Simulation summary

SiC3O8 [C2] by HSE (remark: doubtful: it includes the strain energy of another functional's geometry) => alloy formation enthalpy from the P1 parent compounds SiO2 and CO2 26.56 meV atom⁻¹